Computed values

zincite (zinc oxide), phosphorus dopant on an oxygen site, charge 0, spin 1/2, about C1 symmetry
functional: r2SCAN on HSE06 geometries
spin population summed over all O atoms: 0.30 electrons
spin population summed over all P atoms: 0.50 electrons
spin population summed over all Zn atoms: 0.20 electrons

2×1-reconstructed (100) face of germanium with one hydrogen atom chemisorbed on every dimer atom, band of the bend of GeH bonded to three Ge (8 modes per cell) at the reacting site before the step Ge-H* + Hf(NMe2)4 → Ge-Hf(NMe2)3* + HNMe2, 1.3 nm² cell
functional: PBEsol
harmonic freq. (intensity-weighted avg.): 528 cm-1

wurtzite AlN with Sr on 12.5% of the cation sites and Ti on 12.5% of the cation sites, stress-free, one quasi-random Al36Sr6Ti6N48 cell
functional: HSE06
remark: not checked against measurements
unit-cell edge length a: 3.239 Å
cell length c: 5.117 Å

tetragonal tungsten disilicide (space group I4/mmm), freestanding 1.95-nm-thick (001)-oriented thin film, 15 atomic layers, both faces Si-terminated and cut 1.29 Å above the next W layer, 300 K, current along [110]
functional: PBEsol on rescaled r2SCAN geometries
remark: not checked against measurements
ballistic conductance per unit width at E − E$_{F}$ = -0.2 eV: 9.16 G₀/nm
ballistic conductance per unit width at E − E$_{F}$ = -0.1 eV: 7.49 G₀/nm
ballistic conductance per unit width at E − E$_{F}$ = +0.1 eV: 7.84 G₀/nm
ballistic conductance per unit width at E − E$_{F}$ = +0.2 eV: 10.2 G₀/nm

bare Mo(110), trimethylgallium adsorbed on a full inhibitor layer of (dimethylamino)trimethylsilane (bound by SiMe3(NMe2) → SiC5H14N* + ½ H2; 2.0 per nm²), 1.54 nm² cell
functional: r2SCAN+rVV10
remark: not checked against measurements; it binds more strongly between the inhibitors
molecular E$_{ads}$, negative for exothermic adsorption: -0.45 eV

clean Cu(111) surface, reaction HfCl4 → HfCl3* + Cl* at a full inhibitor layer of butyl(dimethylamino)dimethylsilane (bound by SiMe2(nBu)(NMe2) → SiC8H20N* + ½ H2; 1.3 per nm²), less one molecule per cell,, 1.48 nm² cell, gas at 10 Pa
functional: transition-state theory on optB88-vdW//r2SCAN+rVV10
remark: not checked against measurements; with estimated vibrations
activation energy of the reaction from the adsorbed state, from the local Arrhenius slope at 250 °C: 0.17 eV
common logarithm of the forward reaction rate coefficient (per second, from the adsorbed state) at 250 °C: 11.5
log10(k_−1/s⁻¹) for the reverse step at 250 °C: 11.6
log₁₀ of the forward reaction rate per surface site (s⁻¹) at 250 °C, back reaction ignored: 4.1

gaseous SiF(NH3)⁻, triplet, in loosely held pieces, anion of: amminefluorosilicon
functional: PBE0-D3(BJ)//ωB97X-D3(BJ)
remark: the singlet is spin-contaminated, so the true gap is probably about twice this
ΔE$_{elec}$(singlet − triplet): 0.20 eV

tetragonal copper dialuminide(112) (space group I4/mcm), outer planes as cut: Al/Al2Cu2/Al/Al at depths of 0.0/0.7/1.3/2.1 Å, axes: 6.0 × 6.0 × 4.9 Å
functional: rev-vdW-DF2
remark: not checked against measurements
surface energy per unit area: 1.28 J m⁻²